1. monoclinic cobalt tungsten chloride (CoW2Cl10) (space group #9): r2SCAN+U+rVV10 shifted to the HSE06 gap static refractive index n(0) 2.27, ε_inf 5.16, index of refraction at 589 nm 2.34, Δn (long-wavelength limit) 0.248, optical anisotropy Δn (589 nm) 0.374, optical absorption edge at 1 μm⁻¹ (direct transitions only) 0.58 eV
2. monoclinic rubidium iron chloride (Rb2Fe2Cl7) (space group #12): r2SCAN+U+rVV10 shifted to the HSE06 gap static refractive index n(0) 1.99, ε_inf 4.14, index of refraction at 589 nm 1.30, Δn (long-wavelength limit) 0.922, optical anisotropy Δn (589 nm) 1.337, optical absorption edge at 1 μm⁻¹ (direct transitions only) 1.25 eV
3. monoclinic radium calcium plutonium oxide (Ra2CaPuO6) (space group #12): r2SCAN shifted to the HSE06 gap static refractive index n(0) 2.01, ε_inf 4.03, index of refraction at 589 nm 2.06, Δn (long-wavelength limit) 0.028, optical anisotropy Δn (589 nm) 0.040, V_d 26
4. Li3CeNp2S6 (space group C2/m): r2SCAN shifted to the HSE06 gap static refractive index n(0) 2.49, ε_inf 6.25, index of refraction at 589 nm 2.96, Δn (long-wavelength limit) 0.378, optical anisotropy Δn (589 nm) 0.913, optical absorption edge at 1 μm⁻¹ (direct transitions only) 2.13 eV
5. Cs2Pb3 (space group C2/c): r2SCAN shifted to the HSE06 gap + spin-orbit coupling static refractive index n(0) 6.20
6. rhombohedral cerium cobalt fluoride (CeCoF6) (space group #166): r2SCAN+U shifted to the HSE06 gap static refractive index n(0) 1.61, ε_inf 2.59, index of refraction at 589 nm 1.86, optical absorption edge at 1 μm⁻¹ (direct transitions only) 2.24 eV, calculated absorption threshold measured from the band-gap energy 0.17 eV, optical absorption edge at 10 μm⁻¹ (direct transitions only) 2.28 eV
7. triclinic thallium palladium technetium oxide (TlPdTc2O8) (space group #2): r2SCAN shifted to the HSE06 gap static refractive index n(0) 2.66, ε_inf 7.20, index of refraction at 589 nm 2.62, Δn (long-wavelength limit) 0.898, optical anisotropy Δn (589 nm) 0.702, optical absorption edge at 1 μm⁻¹ (direct transitions only) 1.40 eV
8. rhombohedral lithium plutonium chloride (Li3PuCl8) (space group #166): r2SCAN+rVV10 shifted to the HSE06 gap static refractive index n(0) 2.04, ε_inf 4.16, index of refraction at 589 nm 1.64, Δn (long-wavelength limit) 0.043, optical anisotropy Δn (589 nm) 0.246, optical absorption edge at 1 μm⁻¹ (direct transitions only) 1.12 eV
9. trigonal InGeIrO6 (space group #163): r2SCAN shifted to the HSE06 gap static refractive index n(0) 4.18, ε_inf 18.8, index of refraction at 589 nm 0.46, Δn (long-wavelength limit) 2.490, optical anisotropy Δn (589 nm) 0.917, optical absorption edge at 1 μm⁻¹ (direct transitions only) 1.08 eV
10. Na4Ce3PmS8 (space group R-3m): r2SCAN shifted to the HSE06 gap static refractive index n(0) 2.07, ε_inf 4.29, index of refraction at 589 nm 2.14, Δn (long-wavelength limit) 0.115, optical anisotropy Δn (589 nm) 0.137, V_d 19
11. Na3Ce2NpSe6 (space group C2/m): r2SCAN+rVV10 shifted to the HSE06 gap static refractive index n(0) 2.31, ε_inf 5.34, index of refraction at 589 nm 2.48, Δn (long-wavelength limit) 0.207, optical anisotropy Δn (589 nm) 0.319, optical absorption edge at 1 μm⁻¹ (direct transitions only) 2.31 eV
12. monoclinic rubidium potassium chromium fluoride (RbK2CrF8) (space group #10): r2SCAN+U shifted to the HSE06 gap static refractive index n(0) 1.51, ε_inf 2.30, index of refraction at 589 nm 1.54, Δn (long-wavelength limit) 0.141, optical anisotropy Δn (589 nm) 0.173, V_d 28
13. TlCoVS3 (space group P21/m): r2SCAN shifted to the HSE06 gap static refractive index n(0) 3.37, ε_inf 11.4, index of refraction at 589 nm 3.34, Δn (long-wavelength limit) 0.605, optical anisotropy Δn (589 nm) 0.163, optical absorption edge at 1 μm⁻¹ (direct transitions only) 1.14 eV
14. orthorhombic Sr5TaN4F2 (space group #38): r2SCAN shifted to the HSE06 gap static refractive index n(0) 2.36, ε_inf 5.57, index of refraction at 589 nm 1.98, Δn (long-wavelength limit) 0.184, optical anisotropy Δn (589 nm) 0.669, optical absorption edge at 1 μm⁻¹ (direct transitions only) 1.35 eV
15. monoclinic lithium cerium plutonium sulfide (Li3Ce2PuS6) (space group #12): r2SCAN shifted to the HSE06 gap static refractive index n(0) 2.22, ε_inf 4.92, index of refraction at 589 nm 2.32, Δn (long-wavelength limit) 0.162, optical anisotropy Δn (589 nm) 0.221, optical absorption edge at 1 μm⁻¹ (direct transitions only) 2.56 eV
16. monoclinic lithium barium plutonium sulfide (LiBaPuS3) (space group #11): r2SCAN+rVV10 shifted to the HSE06 gap static refractive index n(0) 2.28, ε_inf 5.20, index of refraction at 589 nm 2.62, Δn (long-wavelength limit) 0.177, optical anisotropy Δn (589 nm) 0.485, optical absorption edge at 1 μm⁻¹ (direct transitions only) 1.94 eV
17. tetragonal CsAuBr2F (space group #139): r2SCAN shifted to the HSE06 gap + spin-orbit coupling static refractive index n(0) 5.63, index of refraction at 589 nm 1.03
18. orthorhombic lithium iron bromide (Li2FeBr4) (space group #65): r2SCAN+U shifted to the HSE06 gap static refractive index n(0) 1.89, ε_inf 3.56, index of refraction at 589 nm 1.93, Δn (long-wavelength limit) 0.034, optical anisotropy Δn (589 nm) 0.041, V_d 28
19. tetragonal magnesium cobalt iron oxide (MgCoFeO4) (space group #91): r2SCAN+U shifted to the HSE06 gap static refractive index n(0) 2.16, ε_inf 4.69, index of refraction at 589 nm 2.26, Δn (long-wavelength limit) 0.021, optical anisotropy Δn (589 nm) 0.025, V_d 16
20. triclinic cobalt rhodium fluoride (CoRhF6) (space group #2): r2SCAN+U shifted to the HSE06 gap static refractive index n(0) 2.25, ε_inf 5.17, index of refraction at 589 nm 1.72, Δn (long-wavelength limit) 0.793, optical anisotropy Δn (589 nm) 0.991, optical absorption edge at 1 μm⁻¹ (direct transitions only) 1.10 eV
21. monoclinic cesium strontium neptunium selenide (Cs3Sr2NpSe6) (space group #12): r2SCAN+rVV10 shifted to the HSE06 gap static refractive index n(0) 2.28, ε_inf 5.19, index of refraction at 589 nm 2.69, Δn (long-wavelength limit) 0.074, optical anisotropy Δn (589 nm) 0.582, optical absorption edge at 1 μm⁻¹ (direct transitions only) 1.79 eV
22. monoclinic rubidium cobalt fluoride (RbCo2F6) (space group #12): r2SCAN+U shifted to the HSE06 gap static refractive index n(0) 2.35
23. triclinic potassium fluoride (KF5) (space group #2): r2SCAN shifted to the HSE06 gap static refractive index n(0) 1.69, ε_inf 2.93, index of refraction at 589 nm 1.76, Δn (long-wavelength limit) 0.730, optical anisotropy Δn (589 nm) 0.862, V_d 12
24. BiAsN (space group C2/m): r2SCAN+rVV10 shifted to the HSE06 gap (remark: The value of refractive_index_at_long_wavelengths lies beyond what a crystal can have, so it's doubtful; The value of electronic_permittivity lies beyond what a crystal can have, so it's doubtful) static refractive index n(0) 9.08, index of refraction at 589 nm 1.04
25. tetragonal ordered FeSe0.5S0.5 (space group #99): r2SCAN+rVV10 shifted to the HSE06 gap static refractive index n(0) 2.84, ε_inf 8.21, index of refraction at 589 nm 3.30, Δn (long-wavelength limit) 0.832, optical anisotropy Δn (589 nm) 1.445, optical absorption edge at 1 μm⁻¹ (direct transitions only) 2.17 eV
26. triclinic iridium molybdenum selenide (IrMoSe4) (space group #1): r2SCAN+rVV10 shifted to the HSE06 gap static refractive index n(0) 3.64, ε_inf 13.4, index of refraction at 589 nm 4.52, Δn (long-wavelength limit) 0.747, optical anisotropy Δn (589 nm) 1.455, optical absorption edge at 1 μm⁻¹ (direct transitions only) 1.36 eV
27. Ca2NbO4 (space group Pbam): r2SCAN shifted to the HSE06 gap static refractive index n(0) 2.20, ε_inf 4.88, index of refraction at 589 nm 2.32, Δn (long-wavelength limit) 0.457, optical anisotropy Δn (589 nm) 0.710, optical absorption edge at 1 μm⁻¹ (direct transitions only) 1.90 eV
28. monoclinic double perovskite La2CoFeO6: r2SCAN+U shifted to the HSE06 gap static refractive index n(0) 2.35, ε_inf 5.54, index of refraction at 589 nm 2.47, Δn (long-wavelength limit) 0.030, optical anisotropy Δn (589 nm) 0.035, V_d 14
29. triclinic BaRuO4F (space group #2): r2SCAN shifted to the HSE06 gap static refractive index n(0) 2.04, ε_inf 4.17, index of refraction at 589 nm 2.07, Δn (long-wavelength limit) 0.129, optical anisotropy Δn (589 nm) 0.367, optical absorption edge at 1 μm⁻¹ (direct transitions only) 1.87 eV
30. monoclinic indium neptunium bromide (In3NpBr7) (space group #8): r2SCAN+rVV10 shifted to the HSE06 gap static refractive index n(0) 2.44, ε_inf 5.98, index of refraction at 589 nm 2.20, Δn (long-wavelength limit) 0.408, optical anisotropy Δn (589 nm) 0.342, optical absorption edge at 1 μm⁻¹ (direct transitions only) 1.29 eV
31. tetragonal Li4Am(BO3)2 (space group #136): r2SCAN shifted to the HSE06 gap static refractive index n(0) 2.87, index of refraction at 589 nm 1.37
32. triclinic V3TeBr4Cl3 (space group #1): r2SCAN+U+rVV10 shifted to the HSE06 gap static refractive index n(0) 2.26, ε_inf 5.12, index of refraction at 589 nm 2.52, Δn (long-wavelength limit) 0.240, optical anisotropy Δn (589 nm) 0.599, optical absorption edge at 1 μm⁻¹ (direct transitions only) 1.98 eV